crystal & space group & case & method & DOS within ~0.4 eV of E$_F$ [states/eV per atom] \\
\hline
tetragonal IrYSi$_3$ & I4mm & As$_\text{Si}$ (5-fold site), 1-in-15 replacement & LDA & 0.309 \\